* SrInAlTe$_4$ in P4/nbm, keeping the BaInAlTe$_4$ lattice: r²SCAN average nearest-neighbor distance 2.814 Å, mean Sr-site bond distance (CN = 8) 3.615 Å
* In$_2$Ga$_2$PSb$_3$ in P3m1, under uniaxial strain of +1.6% in the [0001] direction, other dimensions fixed: r²SCAN average nearest-neighbor distance 2.669 Å, shortest center-to-vertex distance in the In coordination polyhedron 2.586 Å, longest In bond length in the first coordination shell 2.835 Å
* SrGeTeO$_6$ in P312, keeping the SrSnTeO$_6$ lattice: r²SCAN average nearest-neighbor distance 2.031 Å, mean Ge-site bond distance (CN = 6) 1.956 Å
* Hf2VTiN4 in Pmm2, on the lattice of Hf2ZrTiN4: r²SCAN average nearest-neighbor distance 2.197 Å, mean V-site bond distance (CN = 6) 2.249 Å
* TiNb$_2$Si$_2$C$_5$ in P3m1, keeping the ZrNb$_2$Si$_2$C$_5$ lattice: r²SCAN average nearest-neighbor distance 2.014 Å, mean Ti-site bond distance (CN = 4) 2.060 Å
* tantalum pentoxide (Ta$_2$O$_5$) in Pmmn, keeping the V$_2$O$_5$ lattice: rVV10 average nearest-neighbor distance 1.837 Å, mean Ta-site bond distance (CN = 5) 1.931 Å
* VRuNiAu in Pmmm, keeping the VRuPtAu lattice: r²SCAN (remark: doubtful) average nearest-neighbor distance 2.716 Å, mean Ni-site bond distance (CN = 12) 2.765 Å
* scheelite-type lutetium orthovanadate, (110) in-plane biaxial strain of +2.4%, no out-of-plane cell relaxation: r²SCAN average nearest-neighbor distance 1.829 Å, shortest center-to-vertex distance in the V coordination polyhedron 1.729 Å, longest V bond length in the first coordination shell 1.738 Å
* SrAuPtSi$_2$ in I-4m2, keeping the SrAuCuSi$_2$ lattice: r²SCAN average nearest-neighbor distance 2.636 Å, mean Pt-site bond distance (CN = 4) 2.508 Å
* BaCu$_2$As$_2$ in P4/nmm, shear strain of +3.6% between the [001] and [100] directions: r²SCAN average nearest-neighbor distance 2.656 Å, shortest center-to-vertex distance in the Cu coordination polyhedron 2.481 Å, longest Cu bond length in the first coordination shell 2.598 Å
* Y6O in P-31m, on the lattice of Sc6O: r²SCAN average nearest-neighbor distance 2.283 Å, average distance from the Y site to its first coordination shell 2.283 Å
* TiCuGe in P-62m, keeping the TiPdGe lattice: r²SCAN average nearest-neighbor distance 2.571 Å, mean Cu-site bond distance (CN = 4) 2.501 Å
* Hf$_5$S$_3$Se$_5$Te$_2$ in P3m1, (0001) in-plane biaxial strain of +4.5%, no out-of-plane cell relaxation: r2SCAN+D3(BJ) average nearest-neighbor distance 2.692 Å, shortest center-to-vertex distance in the Te coordination polyhedron 2.897 Å, longest Te bond length in the first coordination shell 2.897 Å
* tetragonal rutile tin dioxide, shear strain of +3.6% between the [001] and [110] directions: HSE06 average nearest-neighbor distance 2.049 Å, shortest center-to-vertex distance in the Sn coordination polyhedron 2.039 Å, longest Sn bond length in the first coordination shell 2.081 Å
* Cu2HgO4 in I41/amd, on the lattice of Cu2ZnO4: r²SCAN average nearest-neighbor distance 1.876 Å, mean Hg-site bond distance (CN = 4) 2.158 Å
* CaAl$_2$As$_2$ in R-3m, keeping the CaIn$_2$As$_2$ lattice: r²SCAN average nearest-neighbor distance 2.742 Å, mean Al-site bond distance (CN = 4) 2.643 Å
* RuAg$_4$ in R-3m, keeping the RuPt$_4$ lattice: r²SCAN average nearest-neighbor distance 2.754 Å, mean Ag-site bond distance (CN = 12) 2.766 Å
* Lu$_2$CN$_2$O$_2$ in P6$_3$/mmc, keeping the Y$_2$CN$_2$O$_2$ lattice: r²SCAN average nearest-neighbor distance 1.796 Å, mean Lu-site bond distance (CN = 7) 2.379 Å
* Sr$_3$CuAg$_2$As$_3$ in R32, (10-10) in-plane biaxial strain of -3%, no out-of-plane cell relaxation: r²SCAN average nearest-neighbor distance 2.687 Å, shortest center-to-vertex distance in the As coordination polyhedron 2.359 Å, longest As bond length in the first coordination shell 2.576 Å
* D022 niobium trialuminide, under uniaxial strain of -1.5% in the [100] direction, other dimensions fixed: r²SCAN average nearest-neighbor distance 2.691 Å, shortest center-to-vertex distance in the Nb coordination polyhedron 2.691 Å, longest Nb bond length in the first coordination shell 2.878 Å
* In2Al2SbAs3 in P-4m2, +1.5% uniaxial strain along [001], other dimensions held: HSE06 average nearest-neighbor distance 2.581 Å, shortest center-to-vertex distance in the As coordination polyhedron 2.511 Å, longest As bond length in the first coordination shell 2.651 Å
* Mg2SbN in R-3m, on the lattice of Mg2BiN: r²SCAN average nearest-neighbor distance 2.448 Å, mean Sb-site bond distance (CN = 12) 3.307 Å
* Mo2CoB2 in Immm, +1% biaxial strain in the (001) plane, other dimensions held: r²SCAN average nearest-neighbor distance 2.104 Å, shortest center-to-vertex distance in the B coordination polyhedron 1.884 Å, longest B bond length in the first coordination shell 2.088 Å
* NbNi in P4/mmm, keeping the VNi lattice: r²SCAN average nearest-neighbor distance 2.498 Å, mean Nb-site bond distance (CN = 12) 2.540 Å
* HfNi3 in Pm-3m, on the lattice of HfIr3: r²SCAN average nearest-neighbor distance 2.787 Å, mean Ni-site bond distance (CN = 12) 2.787 Å
* A15 V3Ir in Pm-3n, +0.75% shear strain between [001] and [110]: r²SCAN average nearest-neighbor distance 2.447 Å, shortest center-to-vertex distance in the Ir coordination polyhedron 2.653 Å, longest Ir bond length in the first coordination shell 2.664 Å
* Ba$_2$ZnTe$_2$F$_2$ in P-4m2, shear strain of +3.38% between the [001] and [100] directions: r²SCAN average nearest-neighbor distance 2.659 Å, shortest center-to-vertex distance in the Te coordination polyhedron 2.681 Å, longest Te bond length in the first coordination shell 2.715 Å
* Sn$_2$Pb$_3$Se$_6$ in C2, keeping the Sn$_2$Ge$_3$Se$_6$ lattice: r²SCAN average nearest-neighbor distance 2.797 Å, mean Pb-site bond distance (CN = 6) 2.934 Å
* MgBi$_2$HfO$_6$ in R3, shear strain of +3% between the [11-20] and [0001] directions: HSE06 average nearest-neighbor distance 2.071 Å, shortest center-to-vertex distance in the O coordination polyhedron 2.017 Å, longest O bond length in the first coordination shell 2.680 Å
* ZrV2C in Cmcm, on the lattice of NbV2C: r²SCAN average nearest-neighbor distance 2.231 Å, mean Zr-site bond distance (CN = 15) 2.780 Å
* Ti$_6$Nb$_3$NiPd$_2$ in Cmmm, shear strain of +1.12% between the [100] and [001] directions: r²SCAN average nearest-neighbor distance 2.714 Å, shortest center-to-vertex distance in the Ni coordination polyhedron 2.696 Å, longest Ni bond length in the first coordination shell 2.739 Å
* Sc$_4$Sb$_3$S in Cmmm, keeping the Sc$_4$As$_3$S lattice: r²SCAN average nearest-neighbor distance 2.654 Å, mean Sb-site bond distance (CN = 6) 2.743 Å